Computed values

Calculations on an O atom (of a hydroxyl; neighbours Zn at 2.01 Å (which has 4 O), Zn at 2.09 Å (4 O), In at 2.24 Å (5 O); H at 0.988 Å; 0.99 Å from the defect) at two interstitial H from a split H2 (charge 0; as one H on metal and a hydroxyl; the metals nearest to either H are Zn at 1.6 Å, Zn at 2.4 Å, Zn at 2.5 Å, In at 2.6 Å and In at 2.7 Å) in a-InZnO (In:Zn = 1:5) with r²SCAN (remark: such values missed their lab check; a learned potential made the glass; includes a lasting rearrangement of the glass) yield a C_Q(¹⁷O) of -4.35 MHz and a quadrupolar asymmetry parameter η_Q of 0.62.

With HSE06 on r2SCAN geometries, we obtain for a Ga atom (with a share of the trapped electrons; neighbours O at 1.85, 1.88 and 1.89 Å; nearest metal Zn at 2.45 Å; 4.6 Å from the defect) at interstitial H (charge -1; as a hydroxyl; nearest metals Zn at 2.6 Å, Zn at 2.7 Å, In at 3.0 Å, Ga at 3.5 Å and In at 3.8 Å) in amorphous InGaZnO₄ with a low mass density of 4.75 g cm⁻³ (remark: such values missed their lab check; a learned potential made the glass; the structure isn't a minimum in HSE06; metals trap two of the electrons, and in HSE06 such forms are almost never as stable as charge +1; includes a lasting rearrangement of the glass) a C_Q(⁷¹Ga) of -17.4 MHz and a quadrupolar asymmetry parameter η_Q of 0.31.

With RPBE on r2SCAN+rVV10 geometries, we obtain for the Ru/o-Hf₀.₅Zr₀.₅O₂/Ru stack in short circuit ((111)-oriented Pca2_1 film, (0001)-oriented metal) (6 cation planes, ordered alloy, hcp Ru strained to fit the film, single-domain abrupt model, P vs cubic fluorite, top-interface electrode layer of W instead of Ru, P↑ toward the top) (remark: the same calculation in HSE06 missed its lab check; the film became distorted at an interface) a Schottky barrier for electrons Φ_Bn (P away from the contact) of 1.57 eV, an electron barrier Φ_e at the interface with positive bound polarization charge of 1.11 eV, a hole barrier Φ_h at the interface with negative bound polarization charge of 2.57 eV and a Φ_p (P pointing toward the interface) of 3.02 eV.

Calculations on an O atom (bonded to 1 In and 2 Ga; 3.66 Å from the defect) at an O vacancy holding one H (charge +1; as H on metal; the missing O was bonded to 3 Ga; nearest metals Ga at 1.9 Å, Ga at 2.2 Å, Ga at 2.5 Å, Ga at 3.4 Å and Ga at 3.4 Å) in a-InGaO (In:Ga = 1:5) with r²SCAN (remark: such values missed their lab check; a learned potential made the glass; includes a lasting rearrangement of the glass) yield a C_Q(¹⁷O) of 5.79 MHz and a quadrupolar asymmetry parameter η_Q of 0.07.

With harmonic transition-state theory on RPBE//rev-vdW-DF2, we obtain for the elementary reaction SiH₂I₂* → SiHI₂* + H* on the Si-terminated (111) surface of C54-phase TiSi₂ at a preadsorbed I coverage of 5.9 nm⁻² (simulation cell of 1.36 nm² in the surface plane) (remark: the layer has a lower arrangement that the search missed; the surface itself rearranges; only an estimate, as no saddle converged) a log10 of the reactive uptake coefficient at 300 °C, excluding site blocking by the layer of -25.4.

With GGA-PBEsol, we obtain for Ca-doped layered hexagonal ZnS (8.33% of cation sites, layers held flat) (unstressed, disorder represented by a single Zn₄₄Ca₄S₄₈ quasirandom cell) (remark: not checked against measurements) an E − E_wz of 280.7 meV per formula unit.

Calculations on a W atom (bonded to 5 Cl, and to Co and 2 Si of the surface) of intact adsorbed WCl5 on bare CoSi2(111), ending in a Si-Co-Si trilayer (coverage 0.91 per nm²) with r2SCAN ΔSCF on r2SCAN+rVV10 geometries (remark: its lab check passed, but had no case like this; may be in another magnetic state; its calibration, in a metal, may not carry over; at best metastable, as a reacted form is lower; less sure for a transition metal in a compound) yield a BE(W 4f7/2) relative to the Fermi edge with single-line experimental calibration of 31.89 eV.

Calculations on the gas-phase protolysis Ni(CH2CHCH2)2 + CH3SH → Ni(CH2CHCH2)(CH3S) + CH3CHCH2 with ωB97X-D3(BJ) yield a Ni–C bond distance (reacting bond, first reactant) of 1.97 Å, a BO_Mayer(Ni–C) of the reacting bond in reactant 1 of 1.75, a Hirshfeld atomic charge on nickel in reactant 1 of 0.10 e, a d(H–S) of the reacting bond in the second reactant of 1.34 Å and a Mayer bond index for the H-S bond that reacts in the second reactant of 0.98.